Computed values

F on O's site in amorphous InGaZnO4 of low density (5.53 g/cm³), at an O site originally bonded to Ga at 1.91 Å, Zn at 2.01 Å, Zn at 2.03 Å, Zn at 2.19 Å / DD-PBE0 (remark: a learned potential made the glass; not checked against measurements; one site in one model) / Fermi level, counted upwards from the conduction band minimum, at which the ion takes two electrons and parts into a neutral O vacancy and a distant ion (charge +1): 0.05 eV